First-principles data

We ran HSE06 on SnPd₃Mg₂ (space group P3̄m1, No. 164) and found that its calculated VBM–CBM gap is 0.00 eV.
We ran HSE06 on W₂STeSe₂ (space group Cm, No. 8) and found that its calculated VBM–CBM gap is 1.14 eV.
When In3AlS6 (space group Cm) is calculated with HSE06+D3, the calculated VBM–CBM gap is 1.71 eV.
We ran HSE12s on FeO (space group Cmc21) (on the lattice of MnO) (remark: doubtful: it relaxed to a cell whose proportions differ from the given one's by over 8%) and found that its calculated VBM–CBM gap is 1.72 eV.
We ran HSE06 on CsBa₂NaCl₆ (space group R3, No. 146) and found that its calculated VBM–CBM gap is 6.39 eV.
When 3R-WS₂ (space group R3m, No. 160) (+3.6% uniaxial deformation along [112̄0], cell otherwise fixed) is calculated with DSH, the calculated VBM–CBM gap is 1.41 eV. When unstrained WS2 (3R, R3m) is measured, the optical gap is 2.07 eV.
When SrGe₂Br₅Cl (space group Cm, No. 8) is calculated with HSE06, the calculated VBM–CBM gap is 3.32 eV.
We ran r2SCANh on ZrMgO₃ (space group R3̄, No. 148) (using the MgTiO₃ cell parameters) and found that its calculated VBM–CBM gap is 5.98 eV.